Computed values

orthorhombic TiTaNbC3 (Imm2) / GGA-PBEsol / density of states within about 0.4 eV of the Fermi level: 0.311 states/eV per atom